Within transition-state theory on r²SCAN+rVV10 (no better than guessing on published processes), the initial uptake of tricarbonyl(cycloheptatriene)molybdenum after the inhibitor butanethiol (100 Pa; a full layer wherever it stays) on clean TiN(100) versus amorphous SiO2 with a surface OH density of 4.1 per nm² (precursor pressure at the surface 10 Pa) (remark: this method missed its lab check on sticking probabilities; first steps on ideal surfaces, not a film's selectivity; one patch of a glass that a learned potential made; the slab has a lower form; this approach missed its lab check on selectivity; uptake on SiO2 may be too low; uptake on TiN(100) may be too low) is found to have a log₁₀ of the uptake selectivity ratio, TiN(100) over SiO2, at 150 °C of -57.8.